First-principles data

Q: What does r2SCAN give for EuMo2Si2C (space group P4/mmm)?
A: The rigidity modulus is 101.7 GPa and the Young's modulus E is 253 GPa.

Task: estimate the r²SCAN+U result for O6Ra2UZr (space group Fm-3m, #225).
Answer: rigidity modulus 67 GPa and Young's modulus E 174 GPa

Task: estimate the r²SCAN+rVV10 result for CuO2Rb5S (space group P4/mmm, #123).
Answer: rigidity modulus 11 GPa and Young's modulus E 28 GPa

Task: estimate the r2SCAN result for Be2CoPt (space group Fm-3m, #225).
Answer: rigidity modulus 125 GPa and Young's modulus E 317 GPa

Task: estimate the r2SCAN result for ZnW3N6 (space group P63/mmc).
Answer: rigidity modulus 169 GPa and Young's modulus E 433 GPa

Q: What does r2SCAN give for GdOs2Ta (space group Fm-3m, #225)?
A: The rigidity modulus is 83.5 GPa and the Young's modulus E is 221 GPa.

Task: estimate the r²SCAN+rVV10 result for CdGa4Sb4S (space group R3m).
Answer: rigidity modulus 31 GPa and Young's modulus E 78 GPa

Q: What does r²SCAN+rVV10 give for AsCrO3 (space group P6_322, #182)?
A: The rigidity modulus is 31 GPa and the Young's modulus E is 77 GPa.

Task: estimate the r2SCAN result for rock-salt CaO (space group Fm-3m).
Answer: rigidity modulus 82 GPa and Young's modulus E 200 GPa
As measured, it has a shear modulus of 80.59 GPa (B1) and a Young's modulus of 200 GPa (ceramic).

Task: estimate the r2SCAN result for BeC4Zr4 (space group P3m1, #156).
Answer: rigidity modulus 174 GPa and Young's modulus E 413 GPa

Q: What does r2SCAN give for Ca3PtSi5 (space group P-62m, #189)?
A: The rigidity modulus is 56 GPa and the Young's modulus E is 136 GPa.

Task: estimate the r2SCAN result for GaNi2Y (space group P6_3/mmc, #194).
Answer: rigidity modulus 45 GPa and Young's modulus E 117 GPa

Q: What does r2SCAN give for ZrCo3B2 (space group P6/mmm)?
A: The rigidity modulus is 145 GPa and the Young's modulus E is 367 GPa.

Task: estimate the r²SCAN+U result for layered Li2MnO3 (space group C2/m).
Answer: rigidity modulus 91 GPa and Young's modulus E 221 GPa

Task: estimate the r2SCAN result for As4Cd3Li6 (space group R3m, #160).
Answer: rigidity modulus 34 GPa and Young's modulus E 82 GPa

Q: What does r2SCAN give for ZrPd2 (space group I4/mmm)?
A: The rigidity modulus is 31 GPa and the Young's modulus E is 87 GPa.

Task: estimate the r2SCAN result for IrOs4 (space group R3m, #160).
Answer: rigidity modulus 267 GPa and Young's modulus E 661 GPa

Q: What does PBE give for Al4Nd3Pt4 (space group Immm, #71)?
A: The rigidity modulus is 36 GPa and the Young's modulus E is 97 GPa.

Q: What does r2SCAN give for As2Sn (space group P-3m1, #164)?
A: The rigidity modulus is 28 GPa and the Young's modulus E is 74 GPa.

Q: What does PBE give for AgMgYb (space group Pnma, #62)?
A: The rigidity modulus is 19 GPa and the Young's modulus E is 49 GPa.

Task: estimate the r2SCAN result for BaPb (space group Cmcm, #63).
Answer: rigidity modulus 15 GPa and Young's modulus E 39 GPa

Q: What does r2SCAN give for CsCl-type LuZn?
A: The rigidity modulus is 45 GPa and the Young's modulus E is 113 GPa.

Q: What does r2SCAN give for SrRuZn2 (space group R-3m) (no spin)?
A: The rigidity modulus is 33 GPa and the Young's modulus E is 86 GPa.

Task: estimate the r²SCAN+rVV10 result for GaTe2Tl (space group I4/mcm, #140).
Answer: rigidity modulus 17 GPa and Young's modulus E 43 GPa